We ran r2SCAN on cubic Co4Ti3Ni (space group Im-3m) and found that its density is 7.348 g/cc, its mean nearest-neighbor separation is 2.524 angstrom, its cell parameter a is 5.828 angstrom and its average Ni-site bond length (8 nearest neighbors) is 2.524 angstrom. When hexagonal CaAg3B (space group P-6m2) is calculated with OFR2, the calculated energy gap is 0.00 eV. We ran BEEF-vdW on cubic Fe2CoPb (space group F-43m) and found that its Debye temperature from elastic constants is 258.0 K. We ran PET-OMAD-S (machine-learned potential) on rhombohedral Ir3Sn2Pb (space group R32) and found that its V/N is 19.7 Å3/atom. We ran MACE-MPA-0 (machine-learned potential) on trigonal Ga3BN3As (space group P3m1) and found that its V/N is 13.3 Å3/atom. We ran EAM (force field) on monoclinic Cu3Ni2 (space group C2/m) (on the lattice of Mo3Ni2) (remark: without LO-TO splitting) and found that its highest phonon wavenumber at q = 0 (without LO–TO splitting) is 175 cm^-1. When MgPtPd2 (space group P4/mmm) (+2% biaxial strain in the (001) plane) is calculated with r2SCAN, the DOS near E_F (about ±0.2 eV) is 0.876 states/eV per atom, the average electron speed at the Fermi level is 3.919 10⁵ m/s, the total energy per atom referenced to zero strain is 3.932 meV per atom and the average of the two in-plane principal stresses (tension taken as positive) is 2.204 GPa. When tetragonal ZnInAlS4 (space group I-4) (-1.5% biaxial strain in the (100) plane) is calculated with PET-OMat-S (machine-learned potential), the V/N is 23.0 Å3/atom. We ran r2SCAN+D3(BJ) on β-TeO3 (-0.8% uniaxial strain along [0001]) and found that its total energy per atom referenced to zero strain is 0.532 meV per atom and its applied uniaxial stress (σ > 0 for tension) is -1.773 GPa. We ran TM on rhombohedral RaAsH (space group R3m) and found that its calculated energy gap is 0.87 eV. When triclinic Ge3Se2S (space group P-1) is calculated with ωB97X, the calculated energy gap is 3.47 eV. We ran PBEsol on orthorhombic KH2I (space group Pmmn) and found that its formation energy per atom is -0.79 eV/atom. When CrZnAl2 (space group I-4m2) is calculated with HISS (remark: doubtful: a missing or small moment may come from starting with too little spin, or none), the DOS near E_F (about ±0.2 eV) is 0.025 states/eV per atom, the Hill-averaged shear modulus G_H is 100.8 GPa, the E_Hill is 244.0 GPa, the elastic constant C11 is 219.1 GPa, the elastic constant C12 is 128.4 GPa and the elastic constant C13 is 72.23 GPa. When monoclinic PbSnS2 (space group P2_1/m) is calculated with rVV10, the formation energy per atom is -0.63 eV/atom. When Mn2RhB2 (space group Cmmm) is calculated with mBEEF, the DOS near E_F (about ±0.2 eV) is 0.375 states/eV per atom, the spin polarization around the Fermi energy is 25.11 % and the largest local magnetic moment (spin contribution) is 3.172 μ_B. We ran HSE03 on monoclinic Sc3AsS2Se4 (space group Cm) (+0.75% uniaxial strain along [010]) and found that its calculated smallest direct gap is 1.499 eV. When Al5Bi3Se3 (space group Pmm2) is calculated with PBEsol, the K_0 is 30 GPa. When monoclinic CdSnBr4 (space group C2/m) is calculated with r2SCAN+rVV10, the cell parameter a is 14.65 angstrom, the unit cell dimension b is 4.108 angstrom, the lattice parameter c is 7.283 angstrom, the density is 4.856 g/cc, the mean nearest-neighbor separation is 2.821 angstrom and the average distance between Sn and its 6 nearest neighbours is 2.978 angstrom. We ran r2SCAN on orthorhombic RhNiAg4 (space group Pmmm) (on the lattice of RhPdAg4) (remark: doubtful) and found that its spin polarization around the Fermi energy is -46.73 %. When cubic CuNiP (space group F-43m) is calculated with PET-OMat-S (machine-learned potential), the K_0 is 148 GPa. We ran GFN1-xTB (tight binding) on white tin (Sn) (-0.5% uniaxial strain along [001]) (remark: without LO-TO splitting) and found that its highest phonon wavenumber at q = 0 (without LO–TO splitting) is 208 cm^-1. In the lab, Sn (β-Sn, I41/amd) shows a highest zone-centre phonon of 126.6 cm⁻¹ (Γ5 mode, zero-pressure value of fit to pressure data, Raman spectroscopy). We ran PBEsol on trigonal NbRuC (space group P3m1) and found that its K_0 is 243 GPa. We ran r2SCAN on CuPt-ordered InAlP2 (space group R3m) (-1% uniaxial strain along [0001]) and found that its total energy per atom referenced to zero strain is 0.997 meV per atom and its applied uniaxial stress (σ > 0 for tension) is -1.373 GPa. We ran PBEsol on orthorhombic SiGe2S6 (space group Fdd2) and found that its calculated energy gap is 2.20 eV.